DFT results

We ran r2SCAN meta-GGA on a Co-on-Ru substitution (Co<sub>Ru</sub>) in L12 NbRu<sub>3</sub> (16.7% Co) and found that its a is 3.835 angstrom, its ⟨d<sub>NN</sub>⟩ (dopant site, 12-fold coordination) is 2.712 angstrom and its volume change per atom is -2.788 %. We ran r2SCAN meta-GGA on a (1 1 0)-oriented TiCoNiZn surface [F-43m, no. 216] (4.1 Å film) and found that its calculated energy band gap is 0.00 eV. When a neutral vacancy on the Zn sublattice (V<sub>Zn</sub>) in LaZnSi [P6<sub>3</sub>/mmc, no. 194] (24-atom cell, from the pure elements) is calculated with DFT (PBEsol), the energy of formation is 1.65 eV. When Sr<sub>2</sub>CaPt<sub>8</sub>Pd [C2/m, no. 12] is calculated with r2SCAN meta-GGA, the a is 9.416 angstrom, the b is 5.436 angstrom and the lattice constant c is 9.464 angstrom. When an In-on-Hg substitution (In<sub>Hg</sub>) (site 1 of 3) in Cd<sub>2</sub>Hg<sub>5</sub>Te<sub>7</sub> [I-4m2, no. 119] (1 in 10) is calculated with r2SCAN meta-GGA, the a is 4.673 angstrom, the lattice constant c is 46.01 angstrom, the ⟨d<sub>NN</sub>⟩ (dopant site, 4-fold coordination) is 2.866 angstrom and the volume change per atom is 1.201 %. We ran EAM (force field) on TaMo2W6 [Imm2] and found that its bulk elastic modulus is 279 GPa. When a (10-10)-oriented Hf<sub>2</sub>Mn<sub>3</sub>Ga surface [P6<sub>3</sub>/mmc, no. 194] (8.5 Å film) is calculated with HSEsol, the work function is 4.13 eV. When a (10-10)-oriented ZrTa<sub>2</sub> surface [P6<sub>3</sub>/mmc, no. 194] (9.6 Å film) is calculated with r2SCAN meta-GGA, the surface energy σ is 2.08 J/m^2. We ran r2SCAN meta-GGA on a (11-20)-oriented Zr<sub>4</sub>Sn<sub>2</sub>CN surface [P-3m1, no. 164] (8.3 Å film) and found that its average nearest-neighbor distance is 2.405 angstrom, its z<sub>max</sub> − z<sub>min</sub> of the slab's atomic positions is 6.753 angstrom and its shortest interatomic distance is 2.119 angstrom. When RhGaSe3 [P21/m] is calculated with HSE06+D3, the calculated energy band gap is 1.59 eV. We ran r²SCAN+rVV10 on Ru substituting for Mo in A15 Mo3Al [Pm-3n] (1 in 24) and found that its DOS near E<sub>F</sub> (about ±0.4 eV) is 0.461 states/eV per atom. When neutral Mg on the Ru site (Mg<sub>Ru</sub>) in Mg<sub>2</sub>RuSn [P6<sub>3</sub>/mmc, no. 194] (32-atom cell) is calculated with OFR2 (remark: doubtful: the average over energy may be far from the value at the Fermi level itself, and can even change the other way), the DOS near E<sub>F</sub> (about ±0.4 eV) is 0.532 states/eV per atom.